Simulation summary

DFT (r2SCAN) gives ThSbS [Pnma] a V/N of 26.1 Å3/atom.
DFT (PBE) predicts that BaCs2I4 [Fd-3m] has a formation enthalpy of -1.61 eV atom⁻¹.
DFT (r2SCAN) predicts that InZr8Sc [P21/m] has a ρ_calc of 6.37 g/cm³, a signed distance to the hull of all other phases (positive above) of 26 meV/atom, a cohesive energy per atom of 5.30 eV atom⁻¹ and a total density of states (TDOS) at EF of 0.77 per eV per atom.
DFT (r2SCAN) predicts that Li3Ni4Ge2 [P-3m1] has a V/N of 11.4 Å3/atom.
hybrid DFT (HSE06) predicts that Ir2RhTe3Cl3 [C2/m] has a theoretical energy band gap of 1.78 eV.
r2SCAN+rVV10 gives Tl2AuNbO4 [Cm] a V/N of 18.3 Å3/atom.
DFT (r2SCAN) gives AuSiP [P213] a formation enthalpy of 0.00 eV atom⁻¹.
DFT (r2SCAN) predicts that TiW4C5 [R3m] has a ρ_calc of 13.67 g/cm³, a signed distance to the hull of all other phases (positive above) of 45 meV/atom, a cohesive energy per atom of 7.77 eV atom⁻¹ and a total density of states (TDOS) at EF of 0.20 per eV per atom.
DFT (r2SCAN) predicts that Be4RuSi [F-43m] has a modulus of elasticity in shear of 149 GPa and an elastic modulus (E) of 357 GPa.
DFT (PBE) gives rocksalt SrSe [Fm-3m] a magnetization M of 0.00 μB/atom.
r2SCAN+rVV10 predicts that AuLa2 [Pnma] has a ρ_calc of 8.78 g/cm³, a signed distance to the hull of all other phases (positive above) of -18 meV/atom, a cohesive energy per atom of 4.70 eV atom⁻¹ and a total density of states (TDOS) at EF of 0.89 per eV per atom.
hybrid DFT (HSE06) predicts that In2ZnRbP3 [P3m1] has a theoretical direct gap Eg^dir of 1.55 eV.